{"formula": "LaCuSi", "sg": "#194", "xc": "GGA-PBEsol", "formation energy per atom [eV/atom]": -0.62}
{"formula": "Sc5Ge2", "sg": "#15", "xc": "r²SCAN", "formation energy per atom [eV/atom]": -0.64}
{"formula": "ZrGeTe4", "sg": "#36", "xc": "optB86b-vdW", "formation energy per atom [eV/atom]": -0.52}
{"formula": "Cs12S3I5", "sg": "#189", "xc": "r²SCAN+rVV10", "formation energy per atom [eV/atom]": -1.41}